First-principles data

precursor complex of the gas-phase O-atom transfer IrCl(CO)<sub>2</sub> + N<sub>2</sub>O → IrOCl(CO)<sub>2</sub> + N<sub>2</sub>, singlet; PBE0-D3(BJ)//ωB97X-D3(BJ) (remark: not checked against measurements; strong spin-orbit coupling is left out); H<sub>rel</sub> (298 K, separated reactants as zero) -40.3 kJ mol⁻¹
reactant complex (RC) of the protolysis HfHF<sub>3</sub>(g) + H<sub>2</sub>(g) → HfH<sub>2</sub>F<sub>2</sub>(g) + HF(g), singlet; r²SCAN-D4//ωB97X-D3(BJ) (remark: not checked against measurements); H<sub>rel</sub> (298 K, separated reactants as zero) -2.0 kJ mol⁻¹
reactant complex of the gas-phase reaction Hf(N(CH3)2)3Cp + cyclo[NHSiH2NHSiH2] → Hf(NHSiH2NHSiH2(cyclo[CHCHCHCHCH]))(N(CH3)2)3, singlet; second reactant: a molecular model of a silazane ring of two Si; surface modeled: silicon nitride; r²SCAN-D4//ωB97X-D3(BJ) (remark: not checked against measurements; a structure keeps a stray imaginary mode); H<sub>rel</sub> (298 K, separated reactants as zero) -39.4 kJ mol⁻¹
the reactant complex of the gas-phase ligand exchange Ta(CH3)3Cl2 + SiCl(CH3)3 → Ta(CH3)2Cl3 + Si(CH3)4, singlet; r²SCAN-D4//ωB97X-D3(BJ) (remark: not checked against measurements); H<sub>rel</sub> (298 K, separated reactants as zero) -9.5 kJ mol⁻¹
reactant complex (RC) of the protolysis MoO(CH<sub>3</sub>O)<sub>3</sub>Cl(g) + CH<sub>3</sub>OH(g) → MoO(CH<sub>3</sub>O)<sub>4</sub>(g) + HCl(g), singlet; PBE0-D3(BJ)//ωB97X-D3(BJ) (remark: not checked against measurements); H<sub>rel</sub> (298 K, separated reactants as zero) -46.8 kJ mol⁻¹
reactant complex (RC) of the protolysis MoO(NH<sub>2</sub>)<sub>2</sub>Cl<sub>2</sub>(g) + NH<sub>3</sub>(g) → MoO(NH<sub>2</sub>)<sub>3</sub>Cl(g) + HCl(g), singlet; PW6B95-D3(BJ)//ωB97X-D3(BJ) (remark: not checked against measurements); H<sub>rel</sub> (298 K, separated reactants as zero) -60.4 kJ mol⁻¹
reactant complex of the gas-phase protolysis Co(tmeda)Cl2 + (CH3)3CNH2 → Co((CH3)3CNH)(tmeda)Cl + HCl, quartet; tmeda: tetramethylethylenediamine; ωB97M-V//ωB97X-D3(BJ) (remark: not checked against measurements); H<sub>rel</sub> (298 K, separated reactants as zero) -58.2 kJ mol⁻¹
the product complex of the gas-phase abstraction Al(N(CH3)2)3 + NH2 → Al(CH3NCH2)(N(CH3)2)2 + NH3, doublet; ωB97M-V//ωB97X-D3(BJ) (remark: not checked against measurements); H<sub>rel</sub> (298 K, separated reactants as zero) -170.9 kJ mol⁻¹
ligand-exchange intermediate for Mo(CH<sub>2</sub>CHCH<sub>2</sub>)<sub>4</sub>(g) + BH<sub>3</sub>(g) → MoH(CH<sub>2</sub>CHCH<sub>2</sub>)<sub>3</sub>(g) + BH<sub>2</sub>CH<sub>2</sub>CHCH<sub>2</sub>(g), singlet, with both the old and the new bonds; PBE0-D3(BJ)//ωB97X-D3(BJ) (remark: not checked against measurements); H<sub>rel</sub> (298 K, separated reactants as zero) -91.9 kJ mol⁻¹
the product complex of the gas-phase ligand exchange Al(CH3)2Cl + TiCl4 → Al(CH3)Cl2 + Ti(CH3)Cl3, singlet; PBE0-D3(BJ)//ωB97X-D3(BJ) (remark: not checked against measurements); H<sub>rel</sub> (298 K, separated reactants as zero) -68.0 kJ mol⁻¹
reactant adduct of the vapor-phase abstraction step In(CH<sub>3</sub>)<sub>3</sub> + O → In(CH<sub>2</sub>)(CH<sub>3</sub>)<sub>2</sub> + OH, triplet; PW6B95-D3(BJ)//ωB97X-D3(BJ) (remark: not checked against measurements); H<sub>rel</sub> (298 K, separated reactants as zero) -101.0 kJ mol⁻¹
reactant complex (RC) of the protolysis In(CH<sub>3</sub>)(OH)<sub>2</sub>(g) + H<sub>2</sub>O(g) → In(OH)<sub>3</sub>(g) + CH<sub>4</sub>(g), singlet; r²SCAN-D4//ωB97X-D3(BJ) (remark: not checked against measurements); H<sub>rel</sub> (298 K, separated reactants as zero) -65.1 kJ mol⁻¹
the product complex of the gas-phase reaction Hf(CH3)2Cp2 + SiCl(OSiH3)3 → Hf(CH3)2CpCl + Si(OSiH3)3(cyclo[CHCHCHCHCH]), singlet; second reactant: a molecular model of a chloride; surface modeled: silica; ωB97M-V//ωB97X-D3(BJ) (remark: not checked against measurements); H<sub>rel</sub> (298 K, separated reactants as zero) 26.7 kJ mol⁻¹
ligand-exchange intermediate for TiHCl<sub>3</sub>(g) + BH<sub>3</sub>(g) → TiH<sub>2</sub>Cl<sub>2</sub>(g) + BH<sub>2</sub>Cl(g), singlet, with both the old and the new bonds; PW6B95-D3(BJ)//ωB97X-D3(BJ) (remark: not checked against measurements); H<sub>rel</sub> (298 K, separated reactants as zero) -97.1 kJ mol⁻¹
the product complex of the gas-phase ligand exchange ZrH3F + SiH4 → ZrH4 + SiH3F, singlet; r²SCAN-D4//ωB97X-D3(BJ) (remark: not checked against measurements); H<sub>rel</sub> (298 K, separated reactants as zero) 53.3 kJ mol⁻¹
reactant adduct of the vapor-phase abstraction step Nb(CH<sub>3</sub>O)<sub>5</sub> + O → Nb(CH<sub>3</sub>O)<sub>4</sub>(HCHO) + OH, triplet; PW6B95-D3(BJ)//ωB97X-D3(BJ) (remark: not checked against measurements); H<sub>rel</sub> (298 K, separated reactants as zero) -73.3 kJ mol⁻¹